With WC, we obtain for Cu₂TiS₃ in Cc (remark: doubtful: it includes the strain energy of another functional's geometry) a ΔEf of -0.8 eV atom⁻¹.
Calculations on Ag₄Ge in P4/nbm with r2SCAN+SOC yield a ΔEf of 0.2 eV atom⁻¹.
Calculations on ordered Ni₃Sn₀.₂₅Si₀.₇₅ in P4/mmm with HSE yield a ΔEf of -0.3 eV atom⁻¹.
Calculations on RuCoIr₆ in P4/mmm with r²SCAN (remark: doubtful: it includes the strain energy of another functional's geometry) yield a ΔEf of 0.0 eV atom⁻¹.
Calculations on TiNbV2N4 in P4/mmm with r²SCAN (remark: doubtful: a missing or small moment may come from starting with too little spin, or none) yield a ΔEf of -1.3 eV atom⁻¹.
Calculations on Ca₂Ni₃As in R3̄m with r²SCAN yield a ΔEf of -0.4 eV atom⁻¹.
Calculations on PbSi₃CGe₃ in P3m1 with rSCAN (remark: doubtful: it includes the strain energy of another functional's geometry) yield a ΔEf of 0.3 eV atom⁻¹.
Calculations on Li4SnS4 in I-42m with r²SCAN yield a ΔEf of -1.1 eV atom⁻¹.
With MACE-MPA-0 (machine-learned potential), we obtain for Ca2Ag4Zn3Ga in P-4m2 a ΔEf of -0.2 eV atom⁻¹.
Calculations on La₃Al₁₅Zr₅O₃₇ in Cc with SCAN+rVV10 (remark: doubtful: it includes the strain energy of another functional's geometry) yield a ΔEf of -3.5 eV atom⁻¹.
With optB88-vdW, we obtain for CoNi₃Cu₂ in P3̄m1 (remark: doubtful: it includes the strain energy of another functional's geometry) a ΔEf of 0.0 eV atom⁻¹.
With GGA-PBEsol, we obtain for In₄Al₃N₂Sb₅ in R3m a ΔEf of 0.1 eV atom⁻¹.